compound	space group	theory	remark	energy relative to the composition-weighted average of Mg$_3$ZnO$_4$ and Cd$_3$ZnO$_4$ in their Pmmm forms [meV per atom]
ordered Mg$_{0.5}$Cd$_{0.25}$Zn$_{0.25}$O	Pmm2	DFT (r2SCAN)	doubtful: the cell and its end members may not have kept one structure	55.78